Formula  Symmetry  Theory  Doping-optimized n-type power factor at room temperature for a 10 fs scattering time [μW/(cm K²)]  Peak thermoelectric power factor (PF) for electrons along the most favorable axis at room temperature with a constant relaxation time of 10 fs [μW/(cm K²)]  Peak thermoelectric power factor (PF) for holes at room temperature with a constant relaxation time of 10 fs [μW/(cm K²)]  Doping-optimized p-type power factor along the most favorable axis at room temperature for a 10 fs scattering time [μW/(cm K²)]  Seebeck coefficient S at room temperature and zero doping [uV/K]  Electron m*_cond at n = 10²⁰ cm⁻³ and 300 K [mₑ]
Al2Si7As2  R3m, rhombohedral  Boltzmann transport at a constant relaxation time (r2SCAN's bands fitted to HSE06's, with spin-orbit coupling)  11.3  17.2  4.5  7.7  -182  0.37